Ag6RbCsTe4 in No. 12
functional: LAK
remark: doubtful: it includes the strain energy of another functional's geometry
formation energy per atom: -0.49 eV/atom

Al2In3P5 in No. 5, (1 0 0) facet, d_slab = 4.5 Å
functional: MACE-MPA-0+D3(BJ) (machine-learned potential)
surface energy σ: 1.14 J/m^2